Computed values

| Compound | Symmetry | Theory | Result |
|---|---|---|---|
| La4Pd3Te8 | P-4m2 | r²SCAN+rVV10 | real part ε_1 of the complex permittivity for 633 nm light 11; optical dielectric constant (imaginary part, 633 nm) 12 |
| Na2Mg2(C2O4)3·2H2O | P21/c, no. 14 | r²SCAN+rVV10 | electric field gradient (EFG) V_zz at sodium nuclei -0.92 ×10²¹ V/m²; Na quadrupolar asymmetry parameter η_Q 0.26; Na quadrupolar coupling magnitude 2.32 MHz; Na NQR frequency ν_NQR (highest line) 1.17 MHz; electric field gradient (EFG) V_zz at magnesium nuclei 1.16 ×10²¹ V/m²; Mg quadrupolar asymmetry parameter η_Q 0.35 |
| intermetallic Pd2ZrAl | P4/mmm, no. 123 | r2SCAN meta-GGA | Drude plasma frequency 5.85 eV; rms Fermi velocity ⟨v_F²⟩^(1/2) 6.61 ×10⁵ m/s; ρλ 10.1 ×10⁻¹⁶ Ω m²; smallest intraband plasma frequency 4.68 eV; largest principal value of ω_p 6.36 eV; best-axis ρλ 8.24 ×10⁻¹⁶ Ω m² |
| intermetallic MgAu2In | Pm, no. 6 | r2SCAN meta-GGA | unscreened Drude plasma energy 7.48 eV; lowest unscreened intraband plasma energy over electric-field directions 6.84 eV; lowest plasmon energy 10.76 eV; plasmonic quality factor −ε_1/ε_2 at 633 nm 0.79; solar absorptance at zero transmittance 22 %; luminous transmittance of a 10 nm thick film 21 % |